Task: estimate the MACE-MPA-0 (machine-learned potential) result for substitutional N on the P site (next to 1 Al and 3 Ga) in Ga4AlP2Sb3 (space group Cm) (1 in 6).
Answer: substitution energy 1.35 eV

Q: What does PET-OMAD-S (machine-learned potential) give for substitutional Si on the As site in Ti4As3 (space group I-43d) (1 in 12)?
A: The substitution energy is 0.40 eV.

Task: estimate the r2SCAN+rVV10 result for Na substituting for Mg in Mg6TiO8 (space group Fm-3m) (1 in 24).
Answer: substitution energy 4.68 eV

Q: What does LDA give for substitutional N on the C site (next to 6 Ti) in Ti3TaC2As2 (space group P3m1) (1 in 8) (remark: doubtful: it includes the strain energy of another functional's geometry)?
A: The substitution energy is -2.46 eV.

Task: estimate the PBEsol result for Hf substituting for Ti in TiAu2 (space group I4/mmm) (1 in 9).
Answer: substitution energy -0.35 eV

Task: estimate the HSE06 result for substitutional Hf on the Zr site in MgZrAu6 (space group C2/m) (1 in 4).
Answer: substitution energy 0.11 eV

Task: estimate the r²SCAN result for Ni substituting for Pt in PtPd3Al3Si (space group R3) (1 in 4).
Answer: substitution energy 0.95 eV

Q: What does SG4 give for I substituting for Se (site 6 of 6) in Hf4SSe6Te (space group P3m1) (1 in 24) (remark: doubtful: it includes the strain energy of another functional's geometry)?
A: The substitution energy is 0.47 eV.